Computed values

When TiSe$_5$ (Cmcm) is calculated with HSE06+D3(BJ), the calculated band gap is 0.0 eV.